DFT results

We ran r2SCAN+U on CuF₆MgNi (P4₂nm, No. 102) and found that its nearest neighbours (Cu–F) is 1.94 Å, its nearest neighbours (Mg–F) is 1.95 Å and its nearest neighbours (Ni–F) is 1.96 Å.